First-principles data

LDA gives an Al_Zn center (site 3 of 3) in Cd1 Hg4 S8 Zn3 (space group P3m1) (1/9 substitution) (remark: doubtful: it includes the strain energy of another functional's geometry) a substitution energy of 0.0 eV.
r²SCAN+SOC gives a Zr_Ti center in γ-CuTi-type TiAg (1/16 substitution) (remark: doubtful: it includes the strain energy of another functional's geometry) a substitution energy of 0.1 eV.
LDA predicts that a Sn_As center (site 4 of 4) in As2 Ga1 In2 P1 (space group Pm) (1/8 substitution) (remark: doubtful: it includes the strain energy of another functional's geometry) has a substitution energy of 1.4 eV.
SCAN gives a Ge_In center in Ga1 In1 Mg1 O4 (space group Imma) (1/4 substitution) (remark: doubtful: it includes the strain energy of another functional's geometry) a substitution energy of 1.4 eV.
r²SCAN gives a Cl_Se center (site 1 of 2) in Mo1 Nb2 Se2 Te4 (space group P3m1) (1/8 substitution) (remark: doubtful: it includes the strain energy of another functional's geometry) a substitution energy of 0.4 eV.
r²SCAN gives a Li_Bi center (site 1 of 2) in rhombohedral barium bismuth oxide (1/6 substitution) a substitution energy of -0.1 eV.
r²SCAN+SOC gives a Cl_Te center in Cu2 Ge1 Hg1 Se2 Te2 (space group C2) (1/8 substitution) (remark: doubtful: it includes the strain energy of another functional's geometry) a substitution energy of -0.1 eV.
MACE-MPA-0 (machine-learned potential) predicts that a Cl_O center (4-fold site) in orthorhombic perovskite sodium uranate(V) (1/24 substitution) has a substitution energy of 3.1 eV.
HSE06 gives a Se_O center in magnesium dioxide (space group Pa-3) (1/32 substitution) (remark: doubtful: it includes the strain energy of another functional's geometry) a substitution energy of 3.3 eV.
LDA gives an Ir_In center in In1 Nb3 (space group Pm-3n) (1/8 substitution) (remark: doubtful: it includes the strain energy of another functional's geometry) a substitution energy of -1.6 eV.
HSE06 gives a Ca_Sr center in N1 Pt1 Sb1 Sr2 (space group P4/mmm) (1/12 substitution) a substitution energy of 0.0 eV.
HSE06 gives a Se_Te center in H2 Sr2 Te1 (space group I4/mmm) (1/9 substitution) (remark: doubtful: it includes the strain energy of another functional's geometry) a substitution energy of -0.3 eV.
r²SCAN gives a Zn_Au center in Au1 Hf1 In1 (space group Cmcm) (1/10 substitution) a substitution energy of 1.0 eV.
r²SCAN-L predicts that a P_C center (site 2 of 4) in C8 Mo1 Nb1 Zr6 (space group C2/m) (1/24 substitution) (remark: doubtful: it includes the strain energy of another functional's geometry) has a substitution energy of 0.3 eV.
MACE-MPA-0 (machine-learned potential) gives a Ga_Pt center in CuAu-type NiPt (1/16 substitution) a substitution energy of -1.0 eV.
PBEsol predicts that an In_Al center (next to 7 Al and 5 W) in Al8 Mo1 W2 (space group C2/m) (1/24 substitution) has a substitution energy of 1.2 eV.
r²SCAN gives a Si_Ge center in Ga1 Ge1 Sb1 (space group P-3m1) (1/8 substitution) a substitution energy of 0.2 eV.
r²SCAN+rVV10 predicts that a Ru_Rh center in I3 Rh1 Te6 (space group R-3c) (1/4 substitution) has a substitution energy of 1.2 eV.
HSE06 predicts that Si substituting for O (site 3 of 5) in monoclinic Y2O3 (space group C2/m) (1 in 27) has a substitution energy of 10.5 eV.
PBEsol predicts that a Mo_Ni center in δ-Al3Ni2 (1/12 substitution) has a substitution energy of 3.1 eV.
r²SCAN-L gives a Ga_Si center in Al3 Fe2 Si1 (space group Fd-3m) (1/4 substitution) a substitution energy of 0.8 eV.
PET-OMat-S (machine-learned potential) predicts that Se substituting for P (site 1 of 3) in W2P3 (space group C2/m) (1 in 18) has a substitution energy of 0.5 eV.
r²SCAN gives a Ga_Sn center in Ca3 Pd4 Sn2 (space group C2/m) (1/8 substitution) a substitution energy of 0.1 eV.
HSE06 gives a Zr_Hf center in Hf3 N1 (space group R-3c) (1/24 substitution) a substitution energy of 0.0 eV.